Calculated properties

* rock salt GaN with Mg on 12.5% of the cation sites and Si on 12.5% of the cation sites, stress-free, one quasi-random Ga36Mg6Si6N48 cell: DFT (LDA) (remark: the same calculation in r2SCAN+rVV10 missed its lab check) relative energy (wurtzite phase = 0) 673.6 meV per formula unit
* zinc blende AlN doped with 41.7% Gd on the cation sites, zero stress, one Al28Gd20N48 special quasirandom structure (SQS): DFT-r2SCAN (remark: not checked against measurements) relative energy (wurtzite phase = 0) 81.6 meV per formula unit
* In-doped rocksalt GaN with 33.3% of the cation sites substituted, zero stress, one Ga32In16N48 special quasirandom structure (SQS): HSE06 on r²SCAN+rVV10 geometries (remark: the same calculation in r2SCAN+rVV10 missed its lab check) relative energy (wurtzite phase = 0) 803.5 meV per formula unit
* rock salt GaN, stress-free: DFT-r2SCAN (remark: the same calculation in r2SCAN+rVV10 missed its lab check) relative energy (wurtzite phase = 0) 947.1 meV per formula unit
* layered hexagonal (held flat) Ga0.75Sc0.25N with O on 6.25% of anion sites and compensating vacancies on 2.08% of cation sites, zero stress, one Ga35Sc12N45O3 special quasirandom structure (SQS): r²SCAN+rVV10 (remark: not checked against measurements) relative energy (wurtzite phase = 0) 243.5 meV per formula unit
* rock salt GaN with Ge on 6.25% of the cation sites and compensating vacancies on 2.08% of the cation sites, stress-free, one quasi-random Ga44Ge3N48 cell: DFT-r2SCAN (remark: the same calculation in r2SCAN+rVV10 missed its lab check) relative energy (wurtzite phase = 0) 878.9 meV per formula unit
* Al-doped rocksalt Ga0.75Sc0.25N with 25% of the cation sites substituted, zero stress, one Ga24Sc12Al12N48 special quasirandom structure (SQS): DFT-PBEsol (remark: the same calculation in r2SCAN+rVV10 missed its lab check) relative energy (wurtzite phase = 0) 335.0 meV per formula unit
* AlN constrained to the flat-layered hexagonal structure with In (16.7% of total cations) progressively filling consecutive cation layers stacked along [0001], no external stress, supercell composition Al40In8N48: DFT-PBEsol (remark: not checked against measurements) relative energy (wurtzite phase = 0) 288.7 meV per formula unit